DFT results

| compound | symmetry | method | result |
|---|---|---|---|
| zirconium tin carbide MAX phase | P6₃/mmc | phonons alone in r2SCAN, at 300 K | r2SCAN electron mean free path at 300 K 9.2 nm |
| HfTaTc₂ | Fm3̄m | r²SCAN | modulus of rigidity 104 GPa; elastic modulus (E) 271 GPa |